Calculated properties

V2CoRu in P4/mmm | HSEsol (remark: doubtful: the cells may be in different spin or electronic states, so their differences needn't come from the stated change) | energy of mixing from VRu and VCo in the Pm-3m structure: -47.53 meV/atom
V4Co3Ru in Im-3m | HSE06 (remark: doubtful: the cells may be in different spin or electronic states, so their differences needn't come from the stated change) | energy of mixing from VRu and VCo in the Pm-3m structure: -15.80 meV/atom